DFT results

PBE+D3(BJ) predicts that NbS2Se8Sn4 [P-3m1] (at p = 6 GPa) has a density of states within about 0.4 eV of the Fermi energy of 0.202 states/eV per atom.
GGA-PBEsol gives MoPt4Si6Zr [Pm] (+1.5% axial strain in the [001] direction) a density of states within about 0.4 eV of the Fermi energy of 0.286 states/eV per atom, a total energy per atom referenced to zero strain of 2.223 meV/atom and a longitudinal stress in uniaxial tension (+) or compression (−) of 3.059 GPa.
r2SCAN meta-GGA predicts that S4TiW [Imma] (at p = 10 GPa) (remark: doubtful: the average over energy may be far from the value at the Fermi level itself, and can even change the other way) has a density of states within about 0.4 eV of the Fermi energy of 0.431 states/eV per atom.
GGA-PBEsol predicts that CdCu5O6 [Cm] has a density of states within about 0.4 eV of the Fermi energy of 0.875 states/eV per atom, a DOS spin polarization near EF of -2.21 % and a maximum local spin moment of 0.248 μB.
MS2 predicts that InGaSeTe [Cm] (-1.5% biaxial strain in the (100) plane) has a density of states within about 0.4 eV of the Fermi energy of 0.394 states/eV per atom.
SCAN gives Al8Cu3Ir [C222] (+3% biaxial strain in (001), no Poisson relaxation) a density of states within about 0.4 eV of the Fermi energy of 0.393 states/eV per atom.
WC predicts that vanadium dioxide(R) (↑↓↑↓ spin stacking of (110) planes) has a density of states within about 0.4 eV of the Fermi energy of 0.708 states/eV per atom, a maximum local spin moment of 0.691 μB and an energy relative to the solution obtained from ferromagnetic initial spins of 67.87 meV per V atom.
optB88-vdW gives MnSb2Se4 [C2/m] (NSP calculation) a density of states within about 0.4 eV of the Fermi energy of 1.043 states/eV per atom.
GGA-PBE gives C3Hf2V [C2/m] (+1% axial strain in the [010] direction) a density of states within about 0.4 eV of the Fermi energy of 0.380 states/eV per atom, a total energy per atom referenced to zero strain of 1.546 meV/atom and a longitudinal stress in uniaxial tension (+) or compression (−) of 4.208 GPa.
DFT-LDA gives CrN (chromium nitride) [I4/mmm] (-2.4% (001) biaxial strain) (remark: doubtful: the average over energy may be far from the value at the Fermi level itself, and can even change the other way) a density of states within about 0.4 eV of the Fermi energy of 0.833 states/eV per atom.
GGA-PBEsol predicts that Co6Nb7 mu phase (-2% (0001) biaxial strain) has a density of states within about 0.4 eV of the Fermi energy of 1.070 states/eV per atom, a total energy per atom referenced to zero strain of 14.96 meV/atom and a mean in-plane stress σ∥ (positive = tensile) of -8.661 GPa.
GGA-PBEsol gives Al5Cu6 [C2/c] (+3% (001) biaxial strain) a density of states within about 0.4 eV of the Fermi energy of 0.334 states/eV per atom, a total energy per atom referenced to zero strain of 9.759 meV/atom and a mean in-plane stress σ∥ (positive = tensile) of 3.290 GPa.